Calculated properties

[PET-OMAD-S (machine-learned potential)] GaAl2SbAs2 (P3m1) (remark: without LO-TO splitting): highest Γ-point phonon frequency = 355 cm⁻¹